Calculated properties

Q: What does HSE06 give for a C dangling bond with three Si neighbors and an added H atom near the polar 4H-SiC/SiO$_2$ interface in model 3 (0.9 Å inside 4H-SiC from interface 2, SiO$_2$/4H-SiC on the (000$\bar{1}$) C face) (remark: one site in one model; a lower structure may be missing; this method missed its lab check)?
A: The binding energy (positive if bound) relative to interstitial H 5.0 Å into the 4H-SiC (Fermi level at the VBM of 4H-SiC) is 2.64 eV, the binding energy (positive if bound) relative to interstitial H 5.0 Å into the 4H-SiC (Fermi level at mid-gap of 4H-SiC) is 4.21 eV and the binding energy (positive if bound) relative to interstitial H 5.0 Å into the 4H-SiC (Fermi level at the CBM of 4H-SiC) is 1.82 eV.